Q: What does PBE give for monoclinic W₃Re [P2/m, No. 10] (-1% isotropic strain within the (001) plane)?
A: The DOS near E_F (about ±0.2 eV) is 0.720 states/eV per atom, the mean magnitude of the group velocity on the Fermi surface is 6.052 10⁵ m/s, the E(ε) − E(0) is 5.286 meV atom⁻¹ and the avg. in-plane stress (+ = tension) is -5.560 GPa.

Task: estimate the SevenNet-l3i5+D3(BJ) (machine-learned potential) result for orthorhombic KBiZr₂O₆ [Amm2, No. 38].
Answer: E_f -2.6 eV atom⁻¹

Q: What does PBEsol give for hexagonal NbSiC₂ [P6₃mc, No. 186]?
A: The E_f is 0.1 eV atom⁻¹.

Task: estimate the HSE06 result for w-BN [P6₃mc, No. 186].
Answer: calculated bandgap energy 6.5 eV
In the lab, BN (hexagonal (α-BN), P63/mmc) shows a band gap of 6.0 eV (approximate).

Q: What does optB88-vdW give for rhombohedral BiSb₃Se₃Te₃ [R3m, No. 160] (remark: doubtful: it includes the strain energy of another functional's geometry)?
A: The E_f is -0.2 eV atom⁻¹.

Q: What does SevenNet-0 (machine-learned potential) give for tetragonal TiTaMoCo₉ [P4mm, No. 99] (remark: without LO-TO splitting)?
A: The highest phonon wavenumber at q = 0 (without LO–TO splitting) is 229 1/cm.

Task: estimate the r2SCAN result for a two-dimensional structure of BiSbTe₃ (remark: doubtful).
Answer: EA 4.3 eV

Q: What does LDA give for orthorhombic Co [Cmcm, No. 63]?
A: The magnetic moment per atom is 1.3 μB/atom.
In the lab, Co (P63/mmc) shows a saturation moment per atom of 1.72 μB (extrapolated to 0 K).

Q: What does revPBE give for tetragonal MnPtCo₆ [P4/mmm, No. 123] (remark: not the ground state)?
A: The DOS near E_F (about ±0.2 eV) is 1.479 states/eV per atom, the spin polarization near the Fermi level is -24.55 % and the maximum spin magnetic moment on a single atom is 2.331 μB.

Task: estimate the GW (G0W0 from PBE) result for Al2PSb [P-4m2].
Answer: calculated bandgap energy 1.2 eV

Q: What does r2SCAN+rVV10 give for rhombohedral In₂PSb [R3̄m, No. 166] (using the In₂AsSb cell parameters)?
A: The DOS near E_F (about ±0.2 eV) is 0.513 states/eV per atom and the mean magnitude of the group velocity on the Fermi surface is 7.291 10⁵ m/s.

Q: What does GFN1-xTB (tight binding) give for wurtzite GaP [P63mc] (+0.75% biaxial strain in the (0001) plane)?
A: The E(ε) − E(0) is 1.218 meV atom⁻¹ and the avg. in-plane stress (+ = tension) is 1.137 GPa.